Calculated properties

silicon (Si), complex formed by substitutional Au and C in an interstitial position (Au(Si)–Cᵢ), charge -2, spin 1/2, about Cs symmetry, nucleus: Si with 1 C at 1.86 Å, 3 Si at 2.30 to 2.49 Å and 1 Au at 2.42 Å, 1.86 Å from the atom with the most spin by hybrid DFT (HSE06) → integrated spin magnetization in the atom's Voronoi volume 0.011 electrons, s-projected spin magnetization within the atom's PAW sphere -0.004 electrons, atomic p spin population ρp (PAW sphere) -0.010 electrons, Nd↑ − Nd↓ in the atom's PAW sphere 0.013 electrons